Simulation summary

tetragonal BaO$_{3}$Ti, iridium atom occupying a barium lattice site (Ir$_{Ba}$), in the growth that favours it most, with chemical potentials relative to the elements of 0 eV for Ir and -5.45 eV for Ba | r²SCAN with HSE06 band edges (remark: the perfect host is probably unstable at 0 K; not checked against measurements) | E$_{form}$ at the VBM (q = +4): -2.49 eV | E$_{form}$ at the VBM (q = +3): -1.58 eV | E$_{form}$ at the VBM (q = +2): -0.37 eV | E$_{form}$ at the VBM (q = +1): 1.00 eV | E$_{form}$ at the VBM (q = 0): 3.31 eV | E$_{form}$ at the VBM (q = -1): 5.81 eV
ordered Ga$_{0.875}$Al$_{0.125}$As in F$\bar{4}$3m, no. 216, indium atom occupying a gallium lattice site (In$_{Ga}$), an ordered alloy, on the 24g site with 4 As neighbours at a mean 2.46 Å, in the growth that favours it most, with chemical potentials relative to the elements of 0 eV for In and -0.13 eV for Ga | r²SCAN with HSE06 band edges (remark: not checked against measurements) | E$_{form}$ at the VBM (q = 0): 0.17 eV | formation energy with the Fermi level at midgap: 0.17 eV
ordered Ga$_{0.75}$Al$_{0.25}$P in P$\bar{4}$3m, no. 215, iron atom occupying an aluminum lattice site (Fe$_{Al}$), an ordered alloy, in the growth that favours it most, with chemical potentials relative to the elements of -0.09 eV for Fe and -0.69 eV for Al | r²SCAN with HSE06 band edges (remark: not checked against measurements) | E$_{form}$ at the VBM (q = 0): 1.47 eV | E$_{form}$ at the VBM (q = -1): 2.55 eV | E$_{form}$ at the VBM (q = -2): 4.56 eV | formation energy with the Fermi level at midgap: 1.40 eV
alpha-CaF$_{2}$, phosphorus atom occupying a calcium lattice site (P$_{Ca}$), with the pure elements as reservoirs | HSE (remark: not checked against measurements) | E$_{form}$ at the VBM (q = -2): 22.85 eV | E$_{form}$ at the VBM (q = -4): 38.67 eV
zinc-blende BP in F$\bar{4}$3m, no. 216, potassium atom occupying a boron lattice site (K$_{B}$), in the growth that favours it most, with chemical potentials relative to the elements of -0.59 eV for K and -0.41 eV for B | r²SCAN with HSE06 band edges (remark: not converged with the cell's size; an unsure finite-size correction; not checked against measurements) | E$_{form}$ at the VBM (q = +3): 8.98 eV
ZnTe in F-43m, Ir on Zn's site, in the growth that favours it most, with chemical potentials relative to the elements of 0 eV for Ir and -0.56 eV for Zn | r²SCAN+rVV10 with HSE06 band edges (remark: not checked against measurements) | E$_{form}$ at the VBM (q = +2): 1.78 eV | E$_{form}$ at the VBM (q = +1): 1.96 eV | E$_{form}$ at the VBM (q = 0): 2.41 eV | E$_{form}$ at the VBM (q = -1): 3.76 eV | E$_{form}$ at the VBM (q = -2): 6.01 eV | formation energy with the Fermi level at midgap: 2.41 eV
alpha-AlF3 in R-3c, Br on F's site, in the growth that favours it most, with chemical potentials relative to the elements of -1.67 eV for Br and -5.17 eV for F | r²SCAN with HSE06 band edges (remark: not checked against measurements) | E$_{form}$ at the VBM (q = +1): -1.00 eV | E$_{form}$ at the VBM (q = 0): 2.34 eV | formation energy with the Fermi level at midgap: 2.34 eV
O$_{4}$SiZr in I4$_{1}$/amd, no. 141, palladium atom occupying a zirconium lattice site (Pd$_{Zr}$), in the growth that favours it most, with chemical potentials relative to the elements of -0.08 eV for Pd and -9.29 eV for Zr | r²SCAN with HSE06 band edges (remark: an unsure finite-size correction; not checked against measurements) | E$_{form}$ at the VBM (q = -3): 14.17 eV | E$_{form}$ at the VBM (q = -4): 21.00 eV
ordered AlSb$_{0.75}$As$_{0.25}$ in P$\bar{4}$3m, no. 215, erbium atom occupying an aluminum lattice site (Er$_{Al}$), an ordered alloy, in the growth that favours it most, with chemical potentials relative to the elements of -2.35 eV for Er and 0 eV for Al | r²SCAN+rVV10 with HSE06 band edges (remark: the defect may not keep this charge in a larger cell; the guest's 4f shell is frozen; not checked against measurements) | E$_{form}$ at the VBM (q = -1): 3.98 eV
ordered Mg$_{0.5}$Zn$_{0.5}$Se in P$\bar{4}$m2, no. 115, ruthenium atom occupying a zinc lattice site (Ru$_{Zn}$), an ordered alloy, in the growth that favours it most, with chemical potentials relative to the elements of 0 eV for Ru and -0.83 eV for Zn | r²SCAN+rVV10 with HSE06 band edges (remark: an unsure finite-size correction; not checked against measurements) | E$_{form}$ at the VBM (q = +3): 1.42 eV
GaAl3P4 in P-43m, interstitial O, an ordered alloy, in the growth that favours it most, with chemical potentials relative to the elements of -4.52 eV for O | r²SCAN with HSE06 band edges (remark: a lower state may be missing; not checked against measurements) | E$_{form}$ at the VBM (q = 0): 2.77 eV | E$_{form}$ at the VBM (q = -2): 6.04 eV | formation energy with the Fermi level at midgap: 2.77 eV
Al$_{2}$MgO$_{4}$ spinel, gold interstitial (Au$_{i}$), with the pure elements as reservoirs | HSE (remark: a lower state may be missing; an unsure finite-size correction; not checked against measurements) | E$_{form}$ at the VBM (q = +5): 0.64 eV